{"formula": "deposition of HfSi₂(s) from HfCl₄(g) and 8 SiH₃Cl(g), releasing 6 SiCl₂(g) and 12 H₂(g)", "xc": "optB88-vdW//rev-vdW-DF2", "remark": "this method missed its lab check, putting depositions too far uphill", "electronic reaction energy [eV]": 8.81, "reaction free energy with each gas at 1 bar (200 °C) [eV]": 2.97, "reaction free energy with each gas at 1 bar (300 °C) [eV]": 1.89, "reaction free energy with each gas at 1 bar (400 °C) [eV]": 0.80}
{"formula": "reaction Ir(hfac)(CO)2(g) + CH3OH(g) + 7/2 O2(g) → Ir(s) + 3 CF2O(g) + 3 CO2(g) + 2 CO(g) + 3/2 H2(g) + H2O(g)", "case": "hfac: hexafluoroacetylacetonate", "xc": "RPBE//rev-vdW-DF2", "remark": "this method missed its lab check, putting depositions too far uphill", "electronic reaction energy [eV]": -12.92, "reaction free energy with each gas at 1 bar (200 °C) [eV]": -16.82, "reaction free energy with each gas at 1 bar (300 °C) [eV]": -17.53, "reaction free energy with each gas at 1 bar (400 °C) [eV]": -18.25}
{"formula": "reaction Co(iPr-amd)2(g) + Si2H6(g) → Co(s) + 2 SiH3N(C(CH3)(NCH(CH3)2))(CH(CH3)2)(g)", "case": "iPr-amd: N,N'-diisopropylacetamidinate", "xc": "r2SCAN+rVV10//rev-vdW-DF2", "remark": "this method missed its lab check, putting depositions too far uphill", "electronic reaction energy [eV]": -1.91, "reaction free energy with each gas at 1 bar (200 °C) [eV]": -1.88, "reaction free energy with each gas at 1 bar (300 °C) [eV]": -1.88, "reaction free energy with each gas at 1 bar (400 °C) [eV]": -1.89}
{"formula": "the reaction 2 MoOCl4(g) + B2H6(g) → Mo(s) + MoO2Cl2(g) + 2 BCl3(g) + 3 H2(g)", "xc": "RPBE//rev-vdW-DF2", "remark": "this method missed its lab check, putting depositions too far uphill", "electronic reaction energy [eV]": -1.72, "reaction free energy with each gas at 1 bar (200 °C) [eV]": -3.86, "reaction free energy with each gas at 1 bar (300 °C) [eV]": -4.22, "reaction free energy with each gas at 1 bar (400 °C) [eV]": -4.59}
{"formula": "reaction WOCl₄(g) + 1/2 CH₃CH(CH₃)OH(g) → W(s) + 3/2 CO(g) + 4 HCl(g)", "xc": "r2SCAN+rVV10//rev-vdW-DF2", "remark": "this method missed its lab check, putting depositions too far uphill", "electronic reaction energy [eV]": 4.63, "reaction free energy with each gas at 1 bar (200 °C) [eV]": 1.48, "reaction free energy with each gas at 1 bar (300 °C) [eV]": 0.92, "reaction free energy with each gas at 1 bar (400 °C) [eV]": 0.36}
{"formula": "reaction 2 Ni(CH2CHCH2)Cp(g) + 17/2 [AlH(CH3)2]2(g) → Ni2Al3(s) + 2 Al(CH2CHCH2)(CH3)2(g) + 2 AlCp(g) + 10 Al(CH3)3(g) + 17/2 H2(g)", "xc": "RPBE//rev-vdW-DF2", "remark": "this method missed its lab check, putting depositions too far uphill", "electronic reaction energy [eV]": 2.02, "reaction free energy with each gas at 1 bar (200 °C) [eV]": -6.71, "reaction free energy with each gas at 1 bar (300 °C) [eV]": -8.38, "reaction free energy with each gas at 1 bar (400 °C) [eV]": -10.06}
{"formula": "reaction 5 MoCl4(g) + 29/3 SiH3N(CH3)2(g) → Mo5Si3(s) + 20/3 SiHCl3(g) + 29/3 CH3NCH2(g) + 16 H2(g)", "xc": "rev-vdW-DF2", "remark": "this method missed its lab check, putting depositions too far uphill", "electronic reaction energy [eV]": -3.08, "reaction free energy with each gas at 1 bar (200 °C) [eV]": -14.70, "reaction free energy with each gas at 1 bar (300 °C) [eV]": -16.69, "reaction free energy with each gas at 1 bar (400 °C) [eV]": -18.71}
{"formula": "reaction Sc(N(CH3)2)3(g) + SiH2Cl2(g) → ScSi(s) + 3 CH3NCH2(g) + 3/2 H2(g) + 2 HCl(g)", "xc": "RPBE//rev-vdW-DF2", "remark": "this method missed its lab check, putting depositions too far uphill", "electronic reaction energy [eV]": 3.84, "reaction free energy with each gas at 1 bar (200 °C) [eV]": 0.48, "reaction free energy with each gas at 1 bar (300 °C) [eV]": -0.12, "reaction free energy with each gas at 1 bar (400 °C) [eV]": -0.72}
{"formula": "reaction Pt(CH3)3Cp(g) + 16 N2O(g) → Pt(s) + 8 CO2(g) + 7 H2(g) + 16 N2(g)", "xc": "r2SCAN+rVV10//rev-vdW-DF2", "remark": "this method missed its lab check, putting depositions too far uphill", "electronic reaction energy [eV]": -38.03, "reaction free energy with each gas at 1 bar (200 °C) [eV]": -48.82, "reaction free energy with each gas at 1 bar (300 °C) [eV]": -50.68, "reaction free energy with each gas at 1 bar (400 °C) [eV]": -52.58}
{"formula": "reaction Ru(CH2CHCHCH2)(PhEt)(g) + 32/3 O3(g) → Ru(s) + 12 CO2(g) + 8 H2O(g)", "case": "PhEt: ethylbenzene", "xc": "rev-vdW-DF2", "remark": "this method missed its lab check, putting depositions too far uphill", "electronic reaction energy [eV]": -80.89, "reaction free energy with each gas at 1 bar (200 °C) [eV]": -85.99, "reaction free energy with each gas at 1 bar (300 °C) [eV]": -87.14, "reaction free energy with each gas at 1 bar (400 °C) [eV]": -88.28}